{"compound": "tetragonal Ni₅Pd₄(110) slab", "space_group": "I4/mmm", "system": "11.0 Å film", "method": "HSE06", "remark": "doubtful: it includes the strain energy of another functional's geometry", "γ_surf [J m⁻²]": 1.03}
{"compound": "hexagonal Al₃PtNb₂(101̄0) slab", "space_group": "P6₃/mmc", "system": "13.5 Å film", "method": "HSE06", "calculated E_g [eV]": 0.00}